First-principles data

According to r²SCAN, the (100) surface of Zr2Co2Sn (space group Cmmm) (7.8 Å film) has a surface energy of 1.87 J m-2.

According to HSE06+D3(BJ), As_Se (site 7 of 10) in trigonal Pt₃SnZrSe₁₀ (space group P3m1) (1-in-30 replacement) has a near-Fermi-level density of states (DOS, window half-width ≈ 0.4 eV) of 0.115 states/eV per atom.

According to PET-OMat-S (machine-learned potential), the (101̄0) surface plane of hexagonal CoMn₅ (space group P6̄2m) (3.7 Å thick layer) has a surface energy of 2.94 J m-2.

At the HSE level, Cd_Fe in cubic Fe₃Ge (space group Pm3̄m) (1-in-24 replacement) (remark: doubtful) shows a substitutional energy of 1.48 eV.

According to r2SCAN+rVV10, monoclinic Ni₂FePt₂Si₂ (space group C2/m) has a magnetic moment of 0.41 μ_B/atom.

At the HSE level, a neutral Mg-on-Ti antisite in Mg2TiO4 (space group Pbam) (28-atom cell) shows a calculated largest spacing between adjacent energy levels near the Fermi level of 3.384 eV, a calculated energy separation between the highest filled and lowest empty states of 0.028 eV, a net μ_spin per cell of 2 μ_B and a largest single-site spin moment (m_max) of 0.362 μ_B.

At the r²SCAN level, Ge substituting for In in Ti3In (space group Pm-3m) (1 in 8) shows a lattice constant a of 4.134 Å, a ⟨dNN⟩ (dopant site, 12-fold coordination) of 2.857 Å and a lattice volume change on a per-atom basis of -1.433 %.

At the HSE level, a slab cut parallel to the (110) plane of Mo₄W₃Nb₄ (thickness t ≈ 9 Å (ordered-cell indices), Co substitution at the outermost W sites) shows a magnetic moment of 0.14 μ_B/atom.

At the TPSS level, Ge substituting for Be in BeO (space group P42/mnm) (1 in 16) (remark: doubtful: it includes the strain energy of another functional's geometry) shows a substitutional energy of 6.77 eV.

At the WC level, Se_S (site 2 of 2) in monoclinic Al₂Ag₂S₃Te (space group C2) (dopant: Se, 16.7%) shows a calculated largest spacing between adjacent energy levels near the Fermi level of 1.351 eV and a calculated energy separation between the highest filled and lowest empty states of 1.351 eV.

At the MACE-MPA-0+D3(BJ) (machine-learned potential) level, monoclinic ZnMgGeSiO₆ (space group Cc) shows a volume per atom of 11.2 Å3/atom.

According to HSE, a slab cut parallel to the (112̄0) plane of Al₂AgAu₂Sr (approx. thickness 9 Å, Li instead of the outermost Ag) has a calculated energy gap of 0.00 eV.

At the HSE level, the (100) surface of Ti5MoCu2 (space group I4/mmm) (11.1 Å film) shows a calculated energy gap of 0.00 eV.

At the r2SCAN+SOC level, hexagonal GaAu (space group P6₃/mmc) shows a calculated energy gap of 0.00 eV. Experiment gives GaAu (B31, Pnma) a band gap of 0 eV (a metal, no gap).

According to HSEsol, the (010) surface plane of orthorhombic Ga₂Ba₃Ge₂ (space group Immm) (10.0 Å thick layer) (remark: doubtful: it includes the strain energy of another functional's geometry) has a surface energy of 0.82 J m-2.

At the r2SCAN+SOC level, In substituting for Au (next to 8 Au and 4 Cu) in Au4Cu (space group I4/mmm) (1 in 20) (remark: doubtful: it includes the strain energy of another functional's geometry) shows a substitutional energy of -0.28 eV.